Calculated properties

Crystal; Theory; Distance to the nearest Mo atom (at the easiest hop's saddle) [Å]; Height above the clean surface's outermost atom (at the easiest hop's saddle) [Å]; Bader charge (at the easiest hop's saddle) [e]; Magnitude of its Hirshfeld spin moment (at the easiest hop's saddle) [μB]
Zr/β-Mo2N(001) (single adatom, clean surface); rev-vdW-DF2; 2.47; 1.62; 0.78; 0.00